Calculated properties

formula  space group  method  DOS within ~0.4 eV of EF [states/eV per atom]
orthorhombic Al3B5N6As2  Pmm2, No. 25  MS-B86bl  0.213